Calculated properties

Ru2P (space group Pnma), (100) surface, ending in Ru over Ru by r2SCAN meta-GGA → work function φ 4.60 eV
open-framework Si (Si24) (space group Cmcm), (001) surface, ending in Si over Si and Si by r2SCAN meta-GGA → work function φ 4.68 eV; vs expt.: Si (Fd-3m): work function = 4.85 eV (single crystal, (001) face, 2x1 reconstructed clean surface)
cubic Al10Mn (space group Fd-3m), (111) surface, outermost layer 3 Al, subsurface MnAl3 by r2SCAN meta-GGA → work function φ 4.35 eV
hexagonal CaIn2Pd4Y (space group P-6m2), (10-11) surface, outermost layer Ca, subsurface Pd by r2SCAN meta-GGA → work function φ 3.01 eV
Ni2ZnGe (space group Fm-3m), (111) surface, ending in half a plane of Zn over Ni by r2SCAN meta-GGA → work function φ 4.36 eV
zinc-blende InN, (100) surface, outermost layer a half layer of In, subsurface N by r2SCAN meta-GGA → work function φ 4.40 eV
cubic CZr2 (space group Fd-3m), (100) surface, outermost layer CZr2, subsurface CZr2 by r2SCAN meta-GGA → work function φ 3.52 eV
AgIn5Te8 (space group P-42m), (103) surface, ending in half a plane of AgIn over 2 Te by r²SCAN+rVV10 → work function φ 5.06 eV